DFT results

We ran one-shot HSE06 on r2SCAN+rVV10 orbitals and geometries on an unsupported 6-cation-layer Hf0.5Zr0.5O2 (100) slab cleaved from the centrosymmetric orthorhombic Pbcn phase (indexed on a 4.9 × 5.7 × 5.2 Å cell, Hf and Zr in alternate planes, with 1 H2O taken up on each face per 30 Å² cell) (remark: not checked against measurements; sensitive to the arrangement of H; the k-mesh can miss a band edge) and found that its electron affinity from the bulk CBM, averaged over both surfaces is 1.52 eV.